First-principles data

According to GGA-PBEsol, MoCo3Si2Ge2 [No. 1] has a mean density of states in a window of roughly ±0.4 eV centred on E_F of 0.805 states/eV per atom and a ΔH_mix relative to MoCo3Si4 (R3) and MoCo3Ge4 (R3) of 9.073 meV atom⁻¹.
According to GGA-PBEsol, Ag2RhAu [No. 65] has a mean density of states in a window of roughly ±0.4 eV centred on E_F of 0.827 states/eV per atom, a spin polarisation near the Fermi level of -15.95 %, a G_H of 44.38 GPa, an E_VRH of 122.1 GPa, a maximum local spin moment of 0.445 μ_B and a Poisson's ratio (Voigt–Reuss–Hill average) of 0.375.
At the r²SCAN level, Cu2Ru3O8 [C2/m] shows an average volume per atom of 10.8 Å^3/atom.
According to GGA-PBEsol, a (010) slab of La3Ni4Si2 [No. 12] (slab thickness = 8.0 Å) has a surface energy of 1.51 J/m².
According to r²SCAN, Ba2SrAg [No. 62] has a mean density of states in a window of roughly ±0.4 eV centred on E_F of 1.174 states/eV per atom.
At the HSE12 level, a (11-20) slab of NiAg2Al5 [No. 160] (slab thickness = 4.3 Å) shows a spin polarisation near the Fermi level of 2.06 % and a maximum local spin moment of 0.914 μ_B.
At the r²SCAN level, zinc incorporated on the copper sublattice (Zn_Cu) in Y2AuCuSi2 [No. 187] (sublattice concentration 1/4) shows a cell parameter a of 4.167 Å, a lattice constant c of 7.950 Å, a ⟨d⟩ from the doped site to its 3 NNs of 2.444 Å and a ΔV_atom/V_atom of 0.768 %.
According to MACE-MPA-0 (machine-learned potential), a (001) slab of SrMnZrN3 [No. 11] (slab thickness = 14.6 Å) has a surface energy of 1.22 J/m².
According to PET-MAD-S 1.6 (machine-learned potential), Au2Ag3 [No. 166] has a c44 of 24.14 GPa, a Poisson's ratio (Voigt–Reuss–Hill average) of 0.381, a v_L (polycrystal) of 3.242 km s⁻¹, a polycrystalline transverse sound velocity of 1.422 km s⁻¹ and a θ_D from the mean sound velocity of 184.0 K.
At the HSE06 level, CdBeHg2Te4 [I-42m] shows a calculated bandgap of 1.14 eV.
According to r2SCAN+D3(BJ), tellurium incorporated on the iodine sublattice (Te_I) in β-copper(I) iodide [No. 164] (sublattice concentration 1/18) has a total magnetization of the cell of 1 μ_B and a maximum local spin moment of 0.152 μ_B.
According to HSE12s+SOC, a (11-20) slab of TaNbC2 [No. 160] (slab thickness = 6.2 Å) has a WF of 3.88 eV.
According to GGA-PBEsol, the (010) surface of La2NiRuO6 [P21/c] (11.3 Å film) has a mean density of states in a window of roughly ±0.2 eV centred on E_F of 0.431 states/eV per atom, a spin polarisation near the Fermi level of -55.47 % and a maximum local spin moment of 1.394 μ_B.
According to GGA-PBEsol, bismuth incorporated on the silicon sublattice (Bi_Si) in Co2HfSi2 [No. 139] (sublattice concentration 1/10) has a mean density of states in a window of roughly ±0.4 eV centred on E_F of 0.620 states/eV per atom.
At the HSE06 level, FeIr2Pt [I-4m2] shows a mean density of states in a window of roughly ±0.2 eV centred on E_F of 0.394 states/eV per atom, a spin polarisation near the Fermi level of -4.86 % and a maximum local spin moment of 3.604 μ_B.
At the r²SCAN level, a neutral N vacancy (next to 3 Mg, 2 Nb and 1 Zr) in Mg4ZrNb3N8 [R-3m] (32-atom cell) shows a mean outward NN displacement Δr around the defect of 0.044 Å and a largest displacement of a host atom of 0.079 Å.
At the r²SCAN level, a neutral As-on-Cu antisite (site 2 of 2) in Zr2Cu2GeSiAs2 [P-4m2] (32-atom cell) shows a mean density of states in a window of roughly ±0.4 eV centred on E_F of 0.257 states/eV per atom.
According to HLE17, a (010) slab of LaSbP2 [No. 8] (slab thickness = 4.0 Å) (remark: doubtful: the cells may differ in a second way, such as a distortion that only some of them made, so their differences needn't come from the stated change) has a calculated bandgap of 0.74 eV.
At the r²SCAN level, a (100) slab of cadmium diarsenide [No. 92] (slab thickness = 8.4 Å) shows a surface energy of 0.64 J/m².
At the r²SCAN level, Nb3VRu4 [No. 123] shows a cell parameter a of 2.994 Å and a lattice constant c of 13.57 Å.
According to DD-r2SCANH, ScInGa2O6 [No. 8] has a calculated largest gap near E_F of 4.921 eV and a calculated occupied-unoccupied gap of 4.921 eV.
At the GGA-PBEsol level, the (001) surface of LaPd4Ge2 [P42/mnm] (7.9 Å film) shows a surface energy of 1.58 J/m².
According to r²SCAN, SrPb3Zr4Se12 [No. 6] has a harmonic average of the effective mass of holes over crystal directions of 0.654 mₑ.
At the MACE-MPA-0 (machine-learned potential) level, ScZr2In3 [No. 65] shows an average volume per atom of 22.2 Å^3/atom.